First-principles data

1. model SiOCH: methylated a-SiO₂, 2.8 Si-CH₃ nm⁻², 1.4 OH nm⁻², reaction O-H* + Si2Cl6 → O-SiCl3* + SiHCl3, 1.45 nm² supercell, gas pressure 10 Pa: transition-state theory on rev-vdW-DF2//r2SCAN+rVV10 (remark: this method missed its lab check on sticking probabilities; one patch of a glass that a learned potential made; the slab may have a lower form; with estimated vibrations) log10 of the rate constant from the adsorbed state in s⁻¹ at 250 °C -3.3
2. H/Si(110) (1 H on each first-layer Si), reaction Si-H* + SiMe3(NMe2) → Si-NMe2* + SiHMe3 (SiMe3(NMe2) = (dimethylamino)trimethylsilane), 1.25 nm² supercell, gas pressure 10 Pa: transition-state theory on rev-vdW-DF2//r2SCAN+rVV10 (remark: this method missed its lab check on sticking probabilities; with estimated vibrations) log10 of the rate constant from the adsorbed state in s⁻¹ at 250 °C -12.1
3. hydroxylated monoclinic ZrO2(-111), with 4.5 bridging OH per nm², reaction Hf(MeCp)2Me2 → Hf(MeCp)2Me* + Me* (Hf(MeCp)2Me2 = dimethylbis(methylcyclopentadienyl)hafnium), 1.33 nm² cell, gas at 10 Pa: transition-state theory on ωB97M-V//r2SCAN+rVV10 (remark: r2SCAN+rVV10 missed its lab check on sticking probabilities; with estimated vibrations) log10 of the rate constant from the adsorbed state in s⁻¹ at 250 °C 5.5
4. amorphous Al2O3 with 7.2 OH per nm², reaction OH* + tBuCOOH → O2CtBu* + H2O (tBuCOOH = pivalic acid), 1.11 nm² cell, gas at 10 Pa: transition-state theory on HSE06-D3(BJ)//r2SCAN+rVV10 (remark: r2SCAN+rVV10 missed its lab check on sticking probabilities; includes a surface proton's move; one patch of a glass that a learned potential made; the slab has a lower form; with estimated vibrations) log10 of the rate constant from the adsorbed state in s⁻¹ at 250 °C 8.8